Simulation summary

MACE-MPA-0 (machine-learned potential) gives NbZrSi2 in Pmc2_1 a minimum optical phonon frequency ω_min at the Γ point (imaginary modes negative) of 110.6 cm^-1.

DFT (PBEsol) predicts that ordered Ta0.5Nb0.5N in Pmm2 (+4.5% shear strain between [100] and [001]) has a mean nearest-neighbour distance of 2.169 angstrom, a shortest bond length from N to its first coordination sphere of 2.158 angstrom and a longest N–X distance (X = first-shell neighbor) of 2.285 angstrom.

PBE+D3 predicts that CuAgS2 in P2_1/c (+2.4% biaxial strain in the (001) plane, other dimensions held) has a DOS within ~0.2 eV of E_F of 0.408 states/eV per atom.

PET-MAD-S 1.6 (machine-learned potential) gives InGaAl2O6 in Cm (+1% biaxial strain in the (001) plane) a total energy per atom referenced to zero strain of 0.816 meV per atom and an average in-plane stress (tensile positive) of 1.179 GPa.

r2SCAN meta-GGA predicts that NbAsI in P3m1 has a DOS within ~0.2 eV of E_F of 0.731 states/eV per atom and a mean magnitude of the group velocity on the Fermi surface of 3.788 10⁵ m/s.

DFT (PBE) predicts that AlAg2Co2As in P3m1 (+4.5% uniaxial strain along [0001], other dimensions held) (remark: doubtful) has a net magnetization of 0.00 μ_B/atom.

DFT (PBEsol) predicts that GaBN2 in P-4m2 has an electron effective mass m* of 0.46 m0.

DFT (PBEsol) predicts that ordered W0.5Mo0.5Zn6 in R-3m (-1.5% biaxial strain in the (0001) plane) (remark: doubtful) has a DOS within ~0.4 eV of E_F of 0.371 states/eV per atom.

DFT (PBE) gives ordered FeSn0.25Ge1.75 in Amm2 a DOS within ~0.4 eV of E_F of 0.534 states/eV per atom, an electron spin polarization in an energy window around E_F of -27.24 % and a largest local spin magnetic moment μ_spin of 1.275 μ_B.

DFT (PBEsol) gives GeSe in Fm-3m (on the lattice of SnSe) (remark: doubtful: the gap is so narrow that the bands may be inverted) a directionally averaged hole effective mass (harmonic mean) of 0.086 m0.

DFT (PBE) predicts that MoTi3Si8 in P2/m has a mean bond length between the Ti site and its 10 nearest neighbours of 2.676 angstrom.

r2SCAN meta-GGA predicts that PdPt3GeSi3 in Pm (+4.5% biaxial strain in the (100) plane, other dimensions held) has a DOS within ~0.2 eV of E_F of 0.292 states/eV per atom.

MACE-MPA-0 (machine-learned potential) predicts that GeTa2C2Sn in P3m1 (+0.5% biaxial strain in the (0001) plane) has a mean atomic volume of 16.9 Å^3/atom.

PET-OMAD-S (machine-learned potential) gives Cd2AsH in P4/mmm a C44 of 22.11 GPa and an isotropic Poisson ratio (VRH) of 0.348.

DFT-LDA gives ordered GeS0.5Se0.5 in Pmn2_1 a minimum optical phonon frequency ω_min at the Γ point (imaginary modes negative) of 46.94 cm^-1.

HSE06@PBE gives ZrGe3O8 in C222 (-1% biaxial strain in the (100) plane) a calculated smallest direct gap of 4.375 eV.

DFT-LDA predicts that ordered Sn0.125Ge0.25Si0.625 in P3m1 (at 2 GPa) has a DOS within ~0.2 eV of E_F of 0.123 states/eV per atom.

HSE06 hybrid DFT predicts that a 2D slab of GeSb2Se4 (remark: doubtful) has an IP of 4.98 eV.

MACE-MPA-0 (machine-learned potential) gives ZnHgCdSe3 in Imm2 a Hill shear modulus of 15.60 GPa and a VRH-averaged elastic modulus E of 41.91 GPa.

DFT-LDA predicts that AuCu3-type YSn3 in Pm-3m (on the lattice of YPb3) has a mean nearest-neighbour distance of 3.366 angstrom and a mean bond length between the Sn site and its 12 nearest neighbours of 3.366 angstrom.

r2SCAN+D3(BJ) gives Si2GeSb4 in P2_1/m (remark: doubtful: it includes the strain energy of another functional's geometry) a formation enthalpy of 0.42 eV/atom.

r2SCAN meta-GGA predicts that NiSi in Pmmn (at 12 GPa) has a minimum optical phonon frequency ω_min at the Γ point (imaginary modes negative) of 197.3 cm^-1.

HSEsol gives Sc2GeSb2Se7 in P-3m1 a calculated smallest direct gap of 0.719 eV.

DFT (PBE) gives AlIn3P2As2 in R3m a formation enthalpy of -0.30 eV/atom.